Calculations on LaGa2P3 in P3m1 with r²SCAN+rVV10 yield a formation energy from the elements of -0.87 eV per atom. Calculations on Ag2HfVO5 in C2/c with r²SCAN+U yield a formation energy from the elements of -2.23 eV per atom. Calculations on CuAl2SbO6 in P1 with r²SCAN+rVV10 yield a formation energy from the elements of -2.27 eV per atom. With r²SCAN, we obtain for MnInGaAlO6 in Pna21 a formation energy from the elements of -2.29 eV per atom. With r²SCAN, we obtain for Mn2NiAl3 in P4/mmm a formation energy from the elements of -0.43 eV per atom. With r²SCAN+U, we obtain for Ti3O4 in Pmmm a formation energy from the elements of -2.92 eV per atom. With r²SCAN+rVV10, we obtain for ordered Hg0.4Cd0.6Se0.2S0.8 in I-4m2 a formation energy from the elements of -0.55 eV per atom. Calculations on Mn2RuSn in I-4m2 with r²SCAN yield a formation energy from the elements of -0.20 eV per atom. Calculations on Pd6VSe2S6 in R3 with r²SCAN yield a formation energy from the elements of -0.51 eV per atom. Calculations on Ti3Mn4Sb in Im-3m with r²SCAN yield a formation energy from the elements of -0.14 eV per atom. Calculations on CoFeSe3 in R3c with r²SCAN+rVV10 yield a formation energy from the elements of -0.26 eV per atom. Calculations on Ba2WPN5 in P21/c with r²SCAN yield a formation energy from the elements of -0.94 eV per atom. Calculations on Re2Si in C2/m with r²SCAN yield a formation energy from the elements of -0.25 eV per atom. Calculations on Hg2MnF6 in C2/c with r²SCAN+U+rVV10 yield a formation energy from the elements of -2.06 eV per atom. With r²SCAN, we obtain for Zn2GeO3 in P21/c a formation energy from the elements of -1.38 eV per atom. With r²SCAN, we obtain for α-NaAlO2 in R-3m a formation energy from the elements of -2.79 eV per atom. In experiments on NaAlO2 (Pna21), the formation enthalpy is -1133 kJ/mol (298 K).